Calculated properties

crystal & functional & remark & result \\
\hline
P-43m Cu3NbSe4(110) on F-43m CdS(110) & r2SCAN+rVV10 with HSE06 band edges & - & valence band offset ΔE$_v$ (positive if lower in CdS) 1.22 eV; conduction band offset ΔE$_c$ (positive if lower in CdS) 1.26 eV \\
Fdd2 TiP2S6(100) on F-43m AlP(100) & r2SCAN+rVV10 with HSE06 band edges & - & valence band offset ΔE$_v$ (positive if lower in AlP) -0.80 eV; conduction band offset ΔE$_c$ (positive if lower in AlP) -0.74 eV \\
Ca$_4$P$_2$O(001) [I4/mmm]/Ba$_2$ZnN$_2$(001) [I4/mmm] stack & r2SCAN+rVV10 with HSE06 band edges & - & valence band offset ΔE$_v$ (positive if lower in Ba$_2$ZnN$_2$) -0.07 eV; conduction band offset ΔE$_c$ (positive if lower in Ba$_2$ZnN$_2$) 0.78 eV \\
MoS$_2$(0001) [R3m]/YOF(0001) [R$\bar{3}$m] stack & r2SCAN+rVV10 with HSE06 band edges & - & valence band offset ΔE$_v$ (positive if lower in YOF) 1.72 eV; conduction band offset ΔE$_c$ (positive if lower in YOF) -3.52 eV \\
CaCN$_2$(11$\bar{2}$0) [R$\bar{3}$m]/Ba$_3$P$_4$(010) [Fdd2] stack & r2SCAN+rVV10 with HSE06 band edges & - & valence band offset ΔE$_v$ (positive if lower in Ba$_3$P$_4$) -2.14 eV; conduction band offset ΔE$_c$ (positive if lower in Ba$_3$P$_4$) 1.65 eV \\
AgAlSe$_2$(110) [I$\bar{4}$2d]/MgGeAs$_2$(110) [I$\bar{4}$2d] stack & HSE06 & not checked against measurements & valence band offset ΔE$_v$ (positive if lower in MgGeAs$_2$) -0.78 eV; conduction band offset ΔE$_c$ (positive if lower in MgGeAs$_2$) 0.00 eV \\
SrCuAs(10$\bar{1}$2) [P6$_3$/mmc]/MgGeAs$_2$(110) [I$\bar{4}$2d] stack & r2SCAN+rVV10 with HSE06 band edges & - & valence band offset ΔE$_v$ (positive if lower in MgGeAs$_2$) 0.75 eV; conduction band offset ΔE$_c$ (positive if lower in MgGeAs$_2$) -0.24 eV \\
GaSb(110) [F$\bar{4}$3m]/HfO$_2$(110) [Pca2$_1$] stack & r2SCAN+rVV10 with HSE06 band edges & - & valence band offset ΔE$_v$ (positive if lower in HfO$_2$) 4.57 eV; conduction band offset ΔE$_c$ (positive if lower in HfO$_2$) -0.86 eV \\